Calculated properties

Crystal  Space group  System  Method  Remark  Result
α-cristobalite SiO<sub>2</sub>(101) surface with a single-silanol density of 4.9 nm⁻²  -  reaction O-VCl3* + H2O + H2O → O-VCl2(OH)* + HCl + H2O (co-reactant's ligand exchange; following O-H* + VCl4 → O-VCl3* + HCl; the grafted V is bonded to one O and one OH of the surface), 1.63 nm² slab cell  transition-state theory on RPBE//r²SCAN+rVV10  r2SCAN+rVV10 missed its lab check on barriers; the products lie above the transition state  log10 of the surface reaction rate constant in s⁻¹, starting from the adsorbed state, at 100 °C 3.1; log10 of the surface reaction rate constant in s⁻¹, starting from the adsorbed state, at 200 °C 5.0; log10 of the surface reaction rate constant in s⁻¹, starting from the adsorbed state, at 300 °C 6.2; log10 of the surface reaction rate constant in s⁻¹, starting from the adsorbed state, at 400 °C 7.1
Zn2SnO4 (P4122) with H on 3.12% of the O sites (1.5×10²¹ cm⁻³)  -  periodic array of neutral dopants, site beside 3 Zn and 1 Sn, at the undoped r2SCAN lattice, site symmetry 1, no spin-orbit coupling  TASK on r²SCAN geometries  the same calculation in HSE06 missed its lab check; the mass is rough, as the band is strongly mixed  electron optical effective mass 0.639 m0; Drude plasma frequency 1.83 eV
orthorhombic SrBi<sub>2</sub>Ta<sub>2</sub>O<sub>9</sub>  Cmc2<sub>1</sub>  Er incorporated on the Sr sublattice  DD-RSH-CAM + a hydrogenic model with r²SCAN's band mass  this method missed its lab check; 4f levels left out  charge-state transition level (+/0) referenced to the VBM 4.43 eV; charge-state transition level (+/0) under the CBM 0.00 eV
Hf  P63/mmc  Ni on Hf's site  DFT (r2SCAN)  -  magnetic moment on the Ni atom 0 μB; relaxation volume -10.4 Å³; shortest nickel-hafnium distance 2.67 Å
bare (010) face of beta-Ga<sub>2</sub>O<sub>3</sub>  -  surface Ga atom (bonded to 5 O; 1.7 Å below the adsorbate-free surface's top heavy atom) beside reacted GaEt3 (split into C4H10Ga (on O) and C2H5 (on Ga)), θ = 0.73 nm⁻²  r²SCAN ΔSCF on r²SCAN+rVV10 geometries  its lab check passed, but had no case like this; the surface is metastable, as it has a lower form; its calibration, in a metal, may not carry over; other products may be lower  BE(Ga 2p3/2) relative to E<sub>vac</sub> of the surface prior to adsorption (single-line experimental calibration) 1123.49 eV
theta-Al<sub>2</sub>O<sub>3</sub>  C2/m  vacancy–Ga defect pair (V<sub>O</sub>–Ga<sub>Al</sub>), most favourable atomic arrangement for each defect charge  DFT (r2SCAN)  not checked against measurements  relaxation volume ΔV<sub>rel</sub> of the -2 charge state, Fermi energy at the valence band edge 9.6 Å³; defect relaxation volume in charge state -2 at E<sub>F</sub> = E<sub>CBM</sub> -4.8 Å³; biaxial strain coefficient of the formation energy ((001) plane, tensile strain positive) in charge state -2, Fermi energy at the valence-band maximum -139 meV/%; rate of change of formation energy with axial tensile strain, stress applied along [100] only, charge -2, electron chemical potential at the valence band maximum -41 meV/%
hexagonal MoP  P-6m2  Pd solute, chemical-potential range limited by precipitation of the pure elements or by vacancies forming spontaneously, without other compounds as competing phases  RPBE on r²SCAN geometries  not checked against measurements  Q<sub>int</sub> (equilibrium, Mo-rich, from the most stable site) 5.05 eV; Q<sub>int</sub> (equilibrium, P-rich, from the most stable site) 6.31 eV
(0001)-oriented β-Si<sub>3</sub>N<sub>4</sub> with a mixed surface termination of F (6.0 per nm²) and NH (6.0 per nm²)  -  ligand transfer F* + Hacac → acac* + HF, which hands acac to a top Si atom (originally bonded to 3 N and 1 F), lateral cell area of 1.50 nm²  transition-state theory on HSE06-D3(BJ)//r²SCAN+rVV10  r2SCAN+rVV10 missed its lab check on barriers  log10 of the surface reaction rate constant in s⁻¹ at 150 °C, from the adsorbed state -11.3; log10 of the surface reaction rate constant in s⁻¹ at 250 °C, from the adsorbed state -6.7; log10 of the surface reaction rate constant in s⁻¹ at 350 °C, from the adsorbed state -3.6
amorphous Ga-Zn-O with Ga:Zn = 1:1  -  O atom (bonded to 1 Ga and 2 Zn; 3.33 Å from the defect) at an O vacancy (charge 0; the missing O was bonded to 3 Ga; nearest metals Ga at 1.5 Å, Ga at 1.9 Å, Ga at 2.1 Å, Zn at 3.2 Å and Zn at 3.6 Å)  HSE06 on r²SCAN geometries  such values missed their lab check; a learned potential made the glass; includes a lasting rearrangement of the glass  ¹⁷O quadrupole coupling C_Q (eQV_zz/h) 4.52 MHz
the reaction CH3CH2CH3* → CH3CH2CH2* + H* on Al/Cu-terminated η2-CuAl(001) (axes b < c < a)  -  -  RPBE//rev-vdW-DF2  -  transition-state energy referenced to the vapour-phase reactant 1.67 eV
an extra Sn atom in hydrogenated amorphous silicon carbonitride (SiCN:H) with 21% H  -  charge +1, Fermi level at mid-gap, mean over cells' lowest sites  DD-PBE0 on r²SCAN geometries  not checked against measurements; the glass is a bond-switching model; the guest binds to a flaw of the glass in some cells; the glass settled further in some cells; charge or spin leaves the guest in some cells  solution energy relative to a free Sn atom -0.50 eV
isolated Mn atom adsorbed at the B-type ledge of Ir(111) (triangular microfacet geometry)  -  -  r²SCAN+rVV10  -  energy at the lower step edge relative to the terrace -0.739 eV
gas-phase oxidative addition RhCp + HF → RhHCpF  -  -  PBE0-D3(BJ)//ωB97X-D3(BJ)  the same calculation in ωB97M-V missed its lab check on transition metals' reaction enthalpies  heat of reaction ΔH at 298 K -102.3 kJ/mol
a-InGaZnO<sub>4</sub> obtained at a quenching rate of 3 K ps⁻¹  -  O atom (bonded to 1 In, 1 Ga and 2 Zn; to 1 In and 3 Zn without the defect; 2.91 Å from the defect) at an O vacancy with one H 2.1 Å away (charge -1; as H on metal; the missing O was bonded to 2 In, 1 Ga and 1 Zn; the metals nearest to the vacant site are In at 1.3 Å, In at 2.1 Å, Ga at 2.3 Å, Zn at 2.7 Å and Ga at 3.4 Å)  LAK on r²SCAN geometries  such values missed their lab check; a learned potential made the glass; metals trap two of the electrons, and in HSE06 such forms are almost never as stable as charge +1  ¹⁷O quadrupole coupling C_Q (eQV_zz/h) 2.40 MHz
interstitial O near the SiO<sub>2</sub>/4H-SiC interfaces on both polar faces (model 3)  -  5.6 Å from interface 1 into the 4H-SiC, Si-face (0001) 4H-SiC in contact with SiO<sub>2</sub>, 1×C + 2×Si bonds for Q = +2, 4×Si bonds for Q = -2  HISS  one site in one model; one charge is only metastable; its depth differs with its charge; the same calculation in HSE06 missed its lab check  defect level (+2/+1) above E<sub>V</sub> of 4H-SiC -0.20 eV
elementary step HCOOH* → HCO* + OH* over Rh(211) in the presence of 9.4 preadsorbed CO species per nm²  -  simulation cell of 1.07 nm² in the surface plane  optB88-vdW//rev-vdW-DF2  not checked against measurements  reaction energy at infinite separation of the adsorbed species 0.58 eV
initially adsorbate-free Al(111) slab with Cl added at an areal density of 3.6 nm⁻²  -  recoil ejection of AlCl from the surface, kick along the outward normal to the group fragment of 1 Al and 1 Cl as a whole with ligands that it shared with its neighbours, which has 8 Al-Al and 1 Cl-Al bonds to the surface and whose Al lies 3.55 Å below the highest atom, 0.83 nm² cell at 0 K, one trajectory after a recoil of 4.001 eV  r²SCAN molecular dynamics  -  kinetic energy of the fragment of 1 Al and 1 Cl along the normal (at 15.56 fs) 3.67 eV; kinetic energy of the fragment of 1 Al and 1 Cl along the normal (at 31.5 fs) 2.99 eV; kinetic energy of the fragment of 1 Al and 1 Cl along the normal (at 47.99 fs) 2.27 eV; kinetic energy of the fragment of 1 Al and 1 Cl along the normal (at 69.96 fs) 1.55 eV; kinetic energy of the fragment of 1 Al and 1 Cl along the normal (at 93.29 fs) 1.10 eV; kinetic energy of the fragment of 1 Al and 1 Cl along the normal (at 124.46 fs) 0.73 eV
GaAs  -  vanadium incorporated on the Ga sublattice, charge 0, spin 1, about Td symmetry, nucleus: Ga with 4 As at 2.45 to 2.46 Å, 4.02 Å from the atom with the most spin, mean of 12 alike  hybrid DFT (HSE06)  the isotropic part lacks core polarization  Fermi contact term for ⁶⁹Ga 23.7 MHz; anisotropic part (A∥ − a<sub>iso</sub>)/2 of the ⁶⁹Ga hyperfine interaction 0.86 MHz
gaseous GeCl3(NEtMe)  -  name: trichloro(ethylmethylamino)germane  G0W0@ωB97X-D3(BJ)//ωB97X-D3(BJ)  -  binding energy of occupied level 7 counted down from the HOMO, degenerate levels counted once 13.4 eV; binding energy of occupied level 8 counted down from the HOMO, degenerate levels counted once 13.6 eV; binding energy of occupied level 9 counted down from the HOMO, degenerate levels counted once 14.0 eV; binding energy of occupied level 10 counted down from the HOMO, degenerate levels counted once 14.1 eV; binding energy of occupied level 11 counted down from the HOMO, degenerate levels counted once 14.4 eV; binding energy of occupied level 12 counted down from the HOMO, degenerate levels counted once 14.7 eV
amorphous In-Ga-O with In:Ga = 1:2  -  In atom (bonded to 6 O; 3.59 Å from the defect) at an O vacancy holding two H (charge 0; as two H on metals; the missing O was bonded to 2 Ga; nearest metals Ga at 1.7 Å, Ga at 1.9 Å, Ga at 2.6 Å, In at 3.4 Å and In at 3.5 Å)  HSE06 on r²SCAN geometries  such values missed their lab check, which had only other elements; a learned potential made the glass; includes a lasting rearrangement of the glass  indium-115 quadrupolar coupling C_Q 179 MHz
amorphous In-Ga-O with In:Ga = 2:1  -  In atom (bonded to 6 O; 3.64 Å from the defect) at an O vacancy holding two H (charge 0; as two H on metals; the missing O was bonded to 2 In and 2 Ga; nearest metals Ga at 2.0 Å, Ga at 2.0 Å, In at 2.6 Å, In at 2.6 Å and Ga at 3.5 Å)  DFT (r2SCAN)  such values missed their lab check, which had only other elements; a learned potential made the glass  indium-115 quadrupolar coupling C_Q 168 MHz; quadrupolar asymmetry parameter η<sub>Q</sub> 0.19
Ge–H bond of the SiGe model cluster Ge(SiH<sub>3</sub>)<sub>3</sub>–H oxidized by aqueous H<sub>2</sub>O<sub>2</sub> in the presence of F⁻  -  one-step oxidation mechanism, with 3 additional explicit waters, etchant as a preformed complex at 1 M  ωB97M-V/SMD//B3LYP-D4  this method missed its lab check  electronic energy of the pre-reaction complex with respect to the separated reactants -22.6 kJ/mol; electronic energy of the post-reaction complex with respect to the separated reactants -378.7 kJ/mol
In-Ga-Zn oxide (amorphous, 1:3:6 metal atomic ratio)  -  O atom (bonded to 1 In, 1 Ga and 2 Zn; to 1 In, 2 Ga and 1 Zn without the defect; 1.65 Å from the defect) at an O vacancy (charge +2; the missing O was bonded to 1 Ga and 3 Zn; nearest metals Zn at 2.0 Å, Zn at 2.0 Å, Ga at 2.2 Å, Zn at 2.8 Å and Ga at 3.0 Å)  DFT (r2SCAN)  not checked against measurements; a learned potential made the glass; includes a lasting rearrangement of the glass; without the cell's charged background, about 0.2 eV higher per unit of positive charge; with the core hole its sign may differ  O 1s binding energy shift in the initial-state approximation, relative to the O mean in the pristine film 0.11 eV; defect-induced initial-state shift in the O 1s binding energy of the same atom 0.12 eV
rutile SnO2  P42/mnm  Cd on Sn's site, charge +1, spin 3/2, about C1 symmetry, nucleus: Cd with 6 O at 2.11 to 2.31 Å, part of the defect, 2.3 Å from the atom with the most spin  hybrid DFT (HSE06)  the isotropic part lacks core polarization  isotropic hyperfine parameter a(¹¹¹Cd) 238 MHz; axial part (A∥ − a<sub>iso</sub>)/2 of the cadmium-111 hyperfine interaction 21.2 MHz
otherwise Cl-covered Ge(001)-2×1  -  reaction CH3* + H* → CH4(g) (recombinative desorption) at the two atoms of one dimer (Ge-CH3 and Ge-H), 2.56 nm² cell  r²SCAN+rVV10  this method missed its lab check on barriers  activation energy from the start of the reaction path 2.36 eV; E<sub>b</sub>,rev referenced to the adsorbed products 1.41 eV
gaseous Pt(CO)2(PMe3)  -  name: dicarbonyl(trimethylphosphine)platinum  G0W0@ωB97X-D3(BJ)//ωB97X-D3(BJ)  not checked against measurements  binding energy of occupied level 19 counted down from the HOMO, degenerate levels counted once 24.8 eV; binding energy of occupied level 20 counted down from the HOMO, degenerate levels counted once 34.0 eV
amorphous Ga-Zn oxide (Ga:Zn = 1:5)  -  O atom (bonded to 2 Ga and 2 Zn; 2.97 Å from the defect) at an O vacancy (charge 0; the missing O was bonded to 2 Ga and 1 Zn; nearest metals Ga at 1.5 Å, Ga at 1.5 Å, Zn at 2.1 Å, Zn at 3.0 Å and Zn at 3.4 Å)  HSE06 on r²SCAN geometries  such values missed their lab check; a learned potential made the glass; the sign means little, as η is near 1  ¹⁷O quadrupole coupling C_Q (eQV_zz/h) 2.94 MHz
HfZrO4  Pc  N on O's site next to Y on Hf's site, polar orthorhombic phase, Hf and Zr in alternate (001) planes, charge +3, at a 3-fold site of O, C1 symmetry, atom: the defect's N, with 2 O, 2 Zr and 1 Y as neighbours  DFT (r2SCAN)  -  on-site force constant along the stiffest axis (all other atoms fixed) 41.4 eV/Å²; middle eigenvalue of the on-site force-constant matrix with all other atoms held fixed 32.6 eV/Å²; smallest eigenvalue of the on-site force-constant matrix with all other atoms held fixed 9.80 eV/Å²
Hf<sub>0.5</sub>Zr<sub>0.5</sub>O<sub>2</sub> + 6.25 at.% Mg + 12.5 at.% Nb (cation basis), orthorhombic Pbca, antipolar  -  relaxed lattice parameters and positions (zero stress), one Hf<sub>13</sub>Zr<sub>13</sub>Nb<sub>4</sub>Mg<sub>2</sub>O<sub>64</sub> SQS, no configurational averaging  r²SCAN+rVV10  -  CN_eff(Mg) 6.5; mean bond length around Mg 2.166 Å; CN_eff(O) 3.4; mean bond length around O 2.121 Å
In-Ga-Zn oxide (amorphous, 2:1:2 metal atomic ratio)  -  In atom (bonded to 5 O; to 6 O without the defect; 2.44 Å from the defect) at an O vacancy (charge +2; the missing O was bonded to 2 In and 1 Ga; nearest metals Ga at 2.0 Å, In at 2.4 Å, In at 2.4 Å, Zn at 3.1 Å and Ga at 3.3 Å)  DFT (r2SCAN)  such values missed their lab check, which had only other elements; a learned potential made the glass  indium-115 quadrupolar coupling C_Q -254 MHz; quadrupolar asymmetry parameter η<sub>Q</sub> 0.40
hexagonal Pd<sub>2</sub>Si  P-62m  Cr diffusing by the vacancy mechanism, occupying the Pd lattice site, associated with a missing Pd atom  RPBE on r²SCAN geometries  not checked against measurements; activation energies built on it missed their lab check  activation energy for migration within the (001) plane 0.93 eV; upper limit on the migration energy for diffusion in all three dimensions 1.13 eV; E<sub>saddle</sub>,max (solute hops) − E<sub>min</sub> (solute–vacancy pair) 0.87 eV
Si  -  F–Se defect pair (F<sub>i</sub>–Se<sub>Si</sub>), charge 0, spin 1/2, about Cs symmetry, nucleus: Si with 1 F at 1.62 Å and 3 Si at 2.32 to 2.33 Å, 4.44 Å from the atom with the most spin  hybrid DFT (HSE06)  probably depends on the cell's size; sensitive to the k-mesh; the isotropic part lacks core polarization  isotropic ²⁹Si hyperfine parameter A<sub>iso</sub> -16.2 MHz; anisotropic HF interaction constant b for ²⁹Si (defined by A∥ = a + 2b) -1.30 MHz